Calculated properties

Compound, Case, Theory, Remark, Quadrupole coupling eQVzz/h of ¹⁴N [MHz], Net spin on the atom (in its Voronoi cell) [electrons]
wurtzite AlN, "gallium-oxygen pair (Ga(Al)–O(N)), charge 0, spin 1/2, about Cs symmetry, nucleus: N with 3 Al at 1.87 to 1.89 Å and 1 Ga at 1.96 Å, 1.96 Å from the atom with the most spin, mean of 2 alike", r²SCAN on HSE06 geometries, this charge is never the stable one, 1.10, 0.056